Within r2SCAN meta-GGA, tetragonal SrAuSi3 (space group I4mm) (r2SCAN structure) is found to have a mean Fermi velocity of 9.79 ×10⁵ m/s.
Within r²SCAN+SOC, Ti2Ni-type Hf2Co (r2SCAN structure) is found to have a mean Fermi velocity of 1.65 ×10⁵ m/s.
MgZn2-type ZrRe2 (r2SCAN structure) was studied in r²SCAN+SOC, where its mean Fermi velocity equals 3.20 ×10⁵ m/s.
Pd5InAs (space group P4/mmm) (r2SCAN structure) was studied in r²SCAN+SOC, where its mean Fermi velocity equals 7.04 ×10⁵ m/s.
Within r²SCAN+SOC, orthorhombic Lu5Ni2In4 (space group Pbam) (r2SCAN structure, axes c < a < b) is found to have a mean Fermi velocity of 4.45 ×10⁵ m/s.
L21 Ni2TaAl (r2SCAN structure) was studied in r2SCAN meta-GGA (remark: the lattice has imaginary phonons at 295 K in one or more functionals), where its mean Fermi velocity equals 4.32 ×10⁵ m/s.
Within r²SCAN+SOC, A15 V3As (space group Pm-3n) (r2SCAN structure) is found to have a mean Fermi velocity of 2.62 ×10⁵ m/s.
Within LAK, hexagonal SrHgPb (space group P6_3mc) (r2SCAN structure) is found to have a mean Fermi velocity of 6.05 ×10⁵ m/s.
hexagonal BaZnSn (space group P6_3/mmc) (r2SCAN structure) was studied in HSE06 hybrid DFT, where its mean Fermi velocity equals 4.82 ×10⁵ m/s.
Within r²SCAN+SOC, hexagonal LaPdCd (space group P-62m) (r2SCAN structure) is found to have a mean Fermi velocity of 4.07 ×10⁵ m/s.
Within HSE06 hybrid DFT, cubic PdAsSe (space group P2_13) (r2SCAN structure) is found to have a mean Fermi velocity of 5.05 ×10⁵ m/s.
Within r2SCAN meta-GGA, tetragonal Y2MgGe2 (space group P4/mbm) (r2SCAN structure) is found to have a mean Fermi velocity of 5.22 ×10⁵ m/s.
Heusler Ni2ZrAl (r2SCAN structure) was studied in LAK (remark: the lattice has imaginary phonons at 295 K in one or more functionals), where its mean Fermi velocity equals 3.76 ×10⁵ m/s.
Within r²SCAN+SOC, AgBiO3 (space group R-3) (r2SCAN structure) (remark: its Fermi surface is small, so slight doping could change this greatly) is found to have a mean Fermi velocity of 2.34 ×10⁵ m/s.
BaPd (space group Cmcm) (r2SCAN structure, axes a < c < b) was studied in LAK, where its mean Fermi velocity equals 5.08 ×10⁵ m/s.
monoclinic Ca2Os3B5 (space group C2) (r2SCAN structure, axes b < c < a) was studied in LAK, where its mean Fermi velocity equals 3.59 ×10⁵ m/s.
Within r2SCAN meta-GGA, MoRhP (space group Pnma) (r2SCAN structure, axes b < a < c) is found to have a mean Fermi velocity of 3.09 ×10⁵ m/s.
Within LAK, hexagonal Y5Pt3 (space group P6_3/mcm) (r2SCAN structure) is found to have a mean Fermi velocity of 2.64 ×10⁵ m/s.
Within DFT (PBEsol), rhombohedral Hg (space group R-3m) (r2SCAN structure) (remark: the lattice has imaginary phonons at 295 K in one or more functionals) is found to have a mean Fermi velocity of 14.2 ×10⁵ m/s.
Within LAK, δ′-Ti2N (space group I41/amd) (r2SCAN structure) is found to have a mean Fermi velocity of 3.56 ×10⁵ m/s.
LaMg4Cu (space group P-62m) (r2SCAN structure) was studied in LAK, where its mean Fermi velocity equals 4.32 ×10⁵ m/s.
hexagonal CaZnGe (space group P6_3/mmc) (r2SCAN structure) was studied in HSE06 hybrid DFT (remark: its Fermi surface is small, so slight doping could change this greatly), where its mean Fermi velocity equals 3.99 ×10⁵ m/s.
Within r2SCAN meta-GGA, rhombohedral HgTaS2 (space group R-3m) (r2SCAN structure) (remark: without dispersion, so weakly bound layers or chains may lie too far apart; the lattice has imaginary phonons at 295 K in one or more functionals) is found to have a mean Fermi velocity of 5.89 ×10⁵ m/s.
orthorhombic La3Sn5 (space group Cmcm) (r2SCAN structure, axes b < a < c) was studied in HSE06 hybrid DFT, where its mean Fermi velocity equals 4.03 ×10⁵ m/s.